Calculated properties

r²SCAN gives Sc6Rh5 (I4/mmm) a ρ of 6.87 g cm⁻³, a signed distance to the hull of all other phases (positive above) of 18 meV per atom, an E_coh of 5.63 eV per atom and a DOS at the Fermi level of 0.30 per eV per atom.